crystal, space group, system, functional, remark, result
amorphous TiO2 film surface with an areal OH density of 4.1/nm², -, "tricarbonyl(trimethylenemethane)ruthenium adsorbed on a full inhibitor layer of acetic acid (bound by AcOH + OH* → C2H3O2* + H2O; 4.1 per nm²), 1.46 nm² cell, gas at 10 Pa", transition-state theory on rev-vdW-DF2//r²SCAN+rVV10, not checked against measurements; one patch of a glass that a learned potential made; with estimated vibrations, "log10 of the equilibrium fractional coverage of the molecular (non-dissociated) precursor state at 250 °C, ignoring its reactions -7.9"
the gas-phase dissociative electron attachment e⁻ + SnH(NMe2)2 → SnH(NMe2) + NMe2⁻, -, -, B2GP-PLYP-D3(BJ)//ωB97X-D3(BJ), not checked against measurements, 0 K thermochemical limit for the reaction 0.51 eV
Pt4 cluster adsorbed on the bare (100) surface of distorted cubic TaN, -, "lowest form found, unreacted with the surface", RPBE, "the same calculation in r2SCAN+rVV10 missed its lab check; rests on an intact structure that is metastable against reacting with the surface; a soft, vacancy-free slab, unlike the real crystal", per-atom dissociation energy of the supported cluster into isolated adatoms 0.44 eV; energy to remove one atom from the cluster as an isolated adatom 0.62 eV; E_form per atom (vs. bulk metal) 0.18 eV; cluster binding energy per atom with respect to atoms in vacuum (> 0 if bound) 4.65 eV; dissociation energy into adsorbed 2-atom and 2-atom clusters 1.16 eV
unsupported 8-cation-layer (011) slab cleaved from ferroelectric o-Hf0.5Zr0.5O2 (Pca21), -, "polar axis c, Hf and Zr in alternate planes, with 1 × (OH⁻ added on the positive face and H⁺ added on the negative face) per 37 Å² cell", HSE06 on r²SCAN+rVV10 geometries, not checked against measurements; sensitive to the arrangement of H, electron potential energy in vacuum outside the positive polar surface minus that outside the negative one 1.43 eV
polar Pca2_1 Hf0.5Zr0.5O2(001) slab between the C faces of two TaC(111) electrodes shorted together, -, "8 cation planes thick, ordered alloy, rock-salt TaC strained to fit the film, single domain, polarization counted from cubic fluorite, at the interface that the polarization points away from", r²SCAN+rVV10, not checked against measurements; an electrode reconstructed; an interface reacted, "interfacial Hf–Ta contact density (Hf in the film, Ta in the electrode) 10.1 per nm²; minimum distance between Hf in the film and Ta in the electrode 3.39 Å; mean interfacial bond length between film Hf and electrode Ta 3.81 Å; interfacial Zr–Ta contact density (Zr in the film, Ta in the electrode) 11.4 per nm²; minimum distance between Zr in the film and Ta in the electrode 3.57 Å; mean interfacial bond length between film Zr and electrode Ta 3.77 Å"
CH2NH(ads) → CHNH(ads) + H(ads) on IrAl(110) with mixed Al/Ir termination, -, -, harmonic transition-state theory on RPBE//rev-vdW-DF2, -, "200 °C forward rate constant, log10(k/s⁻¹) 8.4; 300 °C forward rate constant, log10(k/s⁻¹) 9.2; 400 °C forward rate constant, log10(k/s⁻¹) 9.8; log10 of the backward rate constant in site⁻¹ s⁻¹ at 300 °C and unit coverages 4.7; log10 of the reaction probability per gas-surface collision at 300 °C -2.2"
BH2(NH3) → BH2 + NH3 (gas phase), -, -, CCSD(T)//ωB97X-D3(BJ), not checked against measurements, bond cleavage energy at 0 K 1.28 eV
β-ZrF4 (-111) surface, -, "reaction Zr* + 4 F* + 3 Al(CH3)3(g) → Zr vacancy + ZrF(CH3)3(g) + 3 AlF(CH3)2(g) at a top Zr atom (originally bonded to 6 F), 1.80 nm² cell", ωB97M-V//r²SCAN+rVV10, r2SCAN+rVV10 missed its lab check on which materials etch, energy of the overall reaction per atom removed 3.68 eV
amorphous HfO2 film surface with an areal OH density of 6.7/nm², -, "reaction O-H* + HfCpCl3 → O-HfCl3* + CpH (HfCpCl3 = trichloro(cyclopentadienyl)hafnium), 1.19 nm² cell", rev-vdW-DF2//r²SCAN+rVV10, r2SCAN+rVV10 missed its lab check on barriers; one patch of a glass that a learned potential made, surface reaction barrier starting from the adsorbed state 1.04 eV; transition-state energy relative to the separated reactants -0.91 eV
a-InGaZnO4 (cooling rate 3 K/ps), -, "O atom (bonded to 1 In, 1 Ga and 1 Zn; 2.74 Å from the defect) at an O vacancy (charge 0; the missing O was bonded to 2 Ga and 1 Zn; nearest metals Ga at 1.4 Å, Zn at 1.4 Å, Ga at 2.1 Å, Zn at 3.5 Å and Zn at 3.6 Å)", LAK on r²SCAN geometries, such values missed their lab check; a learned potential made the glass, C_Q(¹⁷O) 4.96 MHz
phosphorus adatom on the (111) surface of rhodium, -, -, rev-vdW-DF2, -, smallest bond length between P of the adsorbate and Rh of the surface 2.25 Å
Pd3CdO4, Pm-3n, r2SCAN structure, PBEsol + Boltzmann transport with a constant mean free path, "not checked against measurements; it has a gap, or nearly one, in some functional, so may be no metal", "transverse ordinary magnetoresistance Δρ/ρ_0 (three-axis mean, B × mean free path = 100 T·nm) 4.1 %; transverse ordinary magnetoresistance Δρ/ρ_0 (three-axis mean, B × mean free path = 1000 T·nm) 140 %; orbital contribution to the longitudinal magnetoresistance at Bλ = 100 T nm, averaged over x, y and z 1.5 %; orbital contribution to the longitudinal magnetoresistance at Bλ = 1000 T nm, averaged over x, y and z 24 %"